Simulation summary

According to r²SCAN+U, Sr2MnTaO6 in P21/c has a mean spins with what they induce (Mn) of 4 μB.

At the r2SCAN level, Ba2RhPt4Sb3 in P-4m2 shows a mean spins with what they induce (Rh) of 1.3 μB.

According to r2SCAN, Zr3Mn2Ga in P4/mmm has a mean spins with what they induce (Mn) of 2.75 μB.

At the r²SCAN+U level, MgMoF5 in P2_1/c, no. 14 shows a mean spins with what they induce (Mo) of 3 μB.

At the r²SCAN+U level, LiNiAsO4 in Pnma, no. 62 shows a mean spins with what they induce (Ni) of 2 μB.

At the r2SCAN level, CrRhIr in I4mm shows a mean spins with what they induce (Cr) of 1.89 μB.

At the r²SCAN+U level, NaMnCl3 in R-3 shows a mean spins with what they induce (Mn) of 5 μB.

According to r2SCAN, Y2Co3Ge in P6_3/mmc, no. 194 has a mean spins with what they induce (Co) of 1.18 μB.

According to r²SCAN+U, NaMn2Mo2O10H3 in C2/m, no. 12 has a mean spins with what they induce (Mn) of 5 μB.

According to r2SCAN, K2AgCl2F2 in Cmce, no. 64 has a mean spins with what they induce (Ag) of 1 μB.

According to r²SCAN+U+rVV10, CsCo2InCl8 in R-3, no. 148 has a mean spins with what they induce (Co) of 3 μB.

According to r²SCAN+U+rVV10, Sr2MnSnCl8 in P2/m has a mean spins with what they induce (Mn) of 5 μB.